First-principles data

compound; symmetry; functional; result
rubidium cerium copper fluoride (Rb2CeCu3F12); R-3m, no. 166; r²SCAN+U; "Cu 3d orbital occupancy per atom 9.1; Cu 3d-band center vs. VBM (occupied states) -2.63 eV; F 2p orbital occupancy per atom 5.6; F 2p-band center vs. VBM (occupied states) -2.76 eV"
scandium magnesium carbide (Sc3MgC); Pm-3m, no. 221; DFT-r2SCAN; "11 component of the elastic stiffness tensor in Voigt notation 174 GPa; 12 component of the elastic stiffness tensor in Voigt notation 45.0 GPa; 44 component of the elastic stiffness tensor in Voigt notation 66.5 GPa"